Computed values

According to DD-PBE0 on HSE06 geometries, As_Ga–V_Ga in gallium arsenide (charge -2, spin 1/2, about Cs symmetry, nucleus: As with 3 Ga at 2.46 Å and 1 As at 2.58 Å, with the most spin) has a quadrupole coupling constant e²qQ/h of ⁷⁵As of 83.4 MHz and a N↑ − N↓ in the atom's Voronoi cell of 0.164 electrons.